DFT results

compound & space group & functional & density of states at the Fermi level [per eV per atom] \\
\hline
W2AlSi3 & P4mm & DFT-r2SCAN & 0.32 \\
PdAg6Au & P-6m2, #187 & DFT-r2SCAN & 0.24 \\